How well do first-principles methods describe Chevrel phase PuMo6Se8?

Lattice constant a. Calculations give 9.272 Å with GGA-PBEsol. Measurements give 9.48 Å (rhombohedral, hexagonal axes).

Lattice constant c. Calculations give 11.87 Å with GGA-PBEsol. Experiment gives 11.91 Å (rhombohedral, hexagonal axes).